Calculated properties

When an SnS-type monolayer of SnTe (at +2% strain along the armchair axis with the other axis held, relaxed from a polar start) is calculated with LDA (remark: not checked against measurements), the armchair-direction cell parameter is 4.525 angstrom, the lattice parameter (zigzag) is 4.436 angstrom, the separation of the two outermost atomic planes is 3.09 angstrom, the polar displacement of the metal atoms along the armchair direction is 0.109 angstrom, the in-plane electric polarisation (P_2D) is 126 pC/m and the effective charge per metal atom averaged over the polar displacement is 7.2 e.
We ran r2SCAN+rVV10 on NH<sub>2</sub> on a (2×2)-O overlayer at hcp hollows on Ru(0001), θ_O = 1/4 ML (molecular adsorption, coverage 0.99 nm⁻²) and found that its d<sub>min</sub>(N_ads-Ru_surf) is 2.07 angstrom and its largest change in N–H bond distance upon adsorption is -0.010 angstrom.
When NbSn<sub>2</sub> in Fddd, #70 (relaxed using the r2SCAN functional, a the shortest axis and c the longest) is calculated with GGA-PBEsol, the ballistic conductance per unit area across the (111) plane is 0.364 ×10¹⁵ S/m².
We ran r2SCAN+rVV10 on HCl on unpassivated NiAl(110) (molecular adsorption, coverage 1.08 nm⁻²) and found that its adsorbate net charge from Bader analysis is -0.09 e and its adsorbate-induced work function change is 0.46 eV.